Simulation summary

## rhombohedral MoSSc2 (#166)
GGA-PBEsol results
minimum optical phonon frequency ω_min at the Γ point (imaginary modes negative): -54.99 cm⁻¹

## Ba3Cu2O5 (Immm)
CHGNet 0.3.0 (machine-learned potential) results
minimum optical phonon frequency ω_min at the Γ point (imaginary modes negative): 40.53 cm⁻¹